compound; space group; method; result
triclinic CeHf7O16; P-1, no. 2; GW (G₀W₀@r2SCAN); "quasiparticle weight at the valence band maximum 0.76; Z_CBM 0.60"
Cs2RhBr2F4; I4/mmm; r2SCAN+rVV10 shifted to the HSE06 gap; "index of refraction at 589 nm for light polarized perpendicular to the c-axis 1.75; refractive index nc at 589 nm 2.37"
monoclinic PuTcF7; P21, no. 4; r2SCAN+U; "mean Bader atomic volume of plutonium 17.6 Å³; mean Bader atomic volume of technetium 10.5 Å³; mean Bader atomic volume of fluorine 15.2 Å³"
tetragonal LaNi4In6; I-42m, no. 121; DFT (r2SCAN); heat of formation -0.35 eV atom⁻¹
monoclinic Rb6H2ICl3; C2/m, no. 12; r2SCAN+rVV10; "effective mass of electrons along the crystallographic b axis 0.65 m_e; electron effective mass at 3° from the normal to the ab plane 0.75 m_e; electron effective mass at 3° from the a axis 1.7 m_e"
orthorhombic ZrTi2N4; Cmcm, no. 63; DFT (r2SCAN); "Zr 4d contribution to N(EF) in states per eV per Zr atom 0.031; Ti 3d contribution to N(EF) in states per eV per Ti atom 0.053; N 2p contribution to N(EF) in states per eV per N atom 0.070"
tetragonal Ni5ZnGa4; P4/mmm, no. 123; DFT (r2SCAN); "average partial charge on nickel by Bader partitioning -0.33 e; average partial charge on zinc by Bader partitioning 0.25 e; average partial charge on gallium by Bader partitioning 0.35 e"
cubic Na3Pt4Ge4; I-43m, no. 217; DFT (r2SCAN); heat of formation -0.54 eV atom⁻¹
rhombohedral TlBe2PuF8; R-3, no. 148; r2SCAN shifted to the HSE06 gap; "index of refraction at 589 nm for light polarized perpendicular to the c-axis 1.51; refractive index nc at 589 nm 1.52"
monoclinic RhZn4Ga; C2/c, no. 15; DFT (r2SCAN); "free-carrier plasma frequency 3.66 eV; RMS Fermi velocity 5.90 ×10⁵ m/s; ρ0 × λ 23.5 ×10⁻¹⁶ Ω m²; smallest principal plasma frequency 3.51 eV; plasma frequency along the direction where it is highest 3.87 eV; ρλ product along the best axis 21.9 ×10⁻¹⁶ Ω m²"
triclinic C10H8AgN2O10V4; P-1, no. 2; r2SCAN+rVV10; "shortest C–H bond length 1.08 Å; shortest C–N bond length 1.34 Å; C–C nearest-neighbor distance 1.38 Å; shortest V–O bond length 1.58 Å; shortest Ag–N bond length 2.10 Å"
Hf4NiGa; I422; DFT (r2SCAN); "Hf 5d contribution to N(EF) in states per eV per Hf atom 1.11; Ni 3d contribution to N(EF) in states per eV per Ni atom 0.54; Ga 4s contribution to N(EF) in states per eV per Ga atom 0.020; Ga 4p contribution to N(EF) in states per eV per Ga atom 0.33"